First-principles data

According to Meep, on r2SCAN+rVV10, Cu$_2$La$_3$Sn$_2$ (space group Immm, no. 71) has a wire-grid extinction ratio at 248 nm of 28.7 dB and a wire-grid transmittance at 248 nm of 46 %. At the vdW-DF3-opt2 level, Ga$_2$Mg$_2$S$_5$ (space group P$\bar{3}$m1, no. 164) shows a magnetic moment of 0.00 μB per atom. At the r²SCAN level, Au$_2$Si$_2$Sm (space group I4/mmm, no. 139) shows a ratio of the second-greatest to the greatest of the three principal plasma energies of 0.99, a share of sunlight that a flat surface absorbs of 45 %, a transmittance of daylight through a film 10 nm thick of 25 %, a plasmonic quality −ε1/ε2 at 633 nm of 0.00, a reflectance at 633 nm of 49 % and a contrast of the reflectance between polarisations at 633 nm of 4 points. At the HSE06, on the structure from r2SCAN, of the electrons alone, at long wavelengths level, Ti2SnO6 (space group P-31m) shows a birefringence in HSE06 of 0.227 and a refractive index in HSE06 of 2.263. At the r2SCAN+rVV10, from the optical spectrum level, Rh$_4$Sc$_3$ (space group R$\bar{3}$, no. 148) shows a plasma energy of the free electrons of 2.83 eV. According to r²SCAN, FeRh5Ga4 (space group R-3m) has a formation energy of -0.66 eV per atom. According to r2SCAN+rVV10, CuSnTi (10$\bar{1}$3) (space group P6$_3$mc, no. 186) has a surface energy of 1.59 J/m². At the AMSET without the carriers' screening of phonons (r2SCAN's bands fitted to HSE06's, with spin-orbit coupling) level, Mg2Ge3O8 (space group C2/m) shows a mobility of electrons at 900 K by AMSET of 13 cm²/(V s), a peak power factor with electrons at 900 K by AMSET of 2.2 μW/(cm K²), a Seebeck coefficient with 10¹⁹ electrons per cm³ at 900 K by AMSET of -278 μV/K, a peak figure of merit with electrons at 900 K for an assumed lattice of 0.17, a mobility of electrons at 900 K by AMSET along the second-best axis of 14 cm²/(V s) and a rate at which polar phonons scatter electrons in the pure crystal at 900 K of 363.9 per ps. At the r²SCAN level, Na2Co12Si7 (space group P-6) shows a density of 6.18 g/cm³, an energy above competing phases of 127 meV/atom, a cohesive energy of 4.55 eV/atom and a states at Fermi level of 0.43 per eV per atom. At the AMSET without the carriers' screening of phonons (r2SCAN's bands fitted to HSE06's, with spin-orbit coupling) level, Al2S3 (space group R-3c) shows a share of polar phonons in the pure crystal's scattering of holes at 600 K of 97 %, a ratio of the best axis's peak power factor with holes at 600 K by AMSET to the worst axis's at that doping of 1.6, a peak power factor with holes at 600 K by AMSET along the best axis of 15.5 μW/(cm K²), a conductivity with 10¹⁹ holes per cm³ at 600 K by AMSET of 11 S/cm and a mobility with 10¹⁹ holes per cm³ at 600 K by AMSET of 7 cm²/(V s). According to r²SCAN, scheelite strontium tungstate (space group I4$_1$/a, no. 88) has a density of 6.33 g/cm³, an energy above competing phases of -122 meV/atom and a cohesive energy of 6.41 eV/atom. As measured, it has a density of 6.372 g/cm³ (tetragonal, X-ray). According to r²SCAN, pseudowollastonite-type barium germanate (1 0 $\bar{1}$) has a surface energy of 0.55 J/m². At the r²SCAN level, barium zinc niobate (space group P$\bar{3}$m1, no. 164) shows a magnetic moment of 0.00 μB per atom. According to HSE06, with r2SCAN's spin-orbit correction, GeN$_6$Sr$_7$ (space group Pbcn, no. 60) has a computed band gap in the photodiode of 2.15 eV. According to r2SCAN+rVV10, Cs$_2$GeSe$_3$ (space group C2/m, no. 12) has a bulk modulus of 15 GPa. At the r²SCAN level, YMn4Ga4Al4 (space group I4/mmm) shows a shear modulus of 69 GPa and a Young's modulus of 163 GPa. According to r²SCAN, CuHf$_2$Si$_2$ (space group P4/mbm, no. 127) has a magnetic moment of 0.00 μB per atom. At the r²SCAN level, C$_4$ScTa$_4$ (space group I4/m, no. 87) shows a density of 12.03 g/cm³, an energy above competing phases of 1 meV/atom, a cohesive energy of 8.12 eV/atom and a states at Fermi level of 0.18 per eV per atom. According to r²SCAN, Sb$_3$Te$_2$ (space group R$\bar{3}$m, no. 166) has a spin polarisation of the current, negative for the minority spin of 0.00 %, a lowest plasma frequency of any direction of 4.20 eV, a highest plasma frequency of any direction of 4.81 eV, a resistivity times mean free path of 17.7 10⁻¹⁶ Ω m², a resistivity times mean free path, along the best axis of 16.6 10⁻¹⁶ Ω m² and a resistivity times mean free path, along the worst axis of 20.4 10⁻¹⁶ Ω m². At the vdW-DF-cx level, I$_3$La$_4$Sn$_2$ (space group P$\bar{3}$m1, no. 164) shows a volume of 36.9 Å³ per atom. At the r²SCAN level, Ge$_2$PrZn$_2$ (space group I4/mmm, no. 139) (remark: 4f moments left out) shows a magnetic moment of 0.00 μB per atom. At the r²SCAN level, As$_2$SbSe$_6$ (space group C2/c, no. 15) shows a phonon-limited resistivity at 300 K of 247.0 μΩ cm. According to r2SCAN+rVV10, the (10-14) surface of CsLaTe2 (space group R-3m) has a surface energy of 0.35 J/m². According to a learned potential, harmonic, on a structure that the potential relaxed and DFT didn't, calcium metagermanate (space group Pbca, no. 61) has a lowest optical phonon at Γ (negative if imaginary) by a learned potential of 45 cm⁻¹, a highest phonon at Γ without the LO shift by a learned potential of 922 cm⁻¹, a lowest phonon among the waves that double the cell (negative if imaginary) by a learned potential of 26 cm⁻¹, a most imaginary phonon (negative, or 0 if there is none) by a learned potential of 0 cm⁻¹, a top of the phonon spectrum by a learned potential of 925 cm⁻¹ and a mean phonon frequency by a learned potential of 387 cm⁻¹.